crystal & case & theory & remark & isotropic hyperfine interaction with the ²⁹Si nucleus [MHz] & ²⁹Si dipolar hyperfine coupling T (A∥ = a_iso + 2T) [MHz] \\
\hline
elemental silicon & Taᵢ, charge 0, spin 1/2, about C3v symmetry, nucleus: Si with 4 Si at 2.35 to 2.36 Å, 6.09 Å from the atom with the most spin, mean of 6 alike & DD-PBE0 on HSE06 geometries & sensitive to the k-mesh; the isotropic part lacks core polarization & -7.54 & -0.53 \\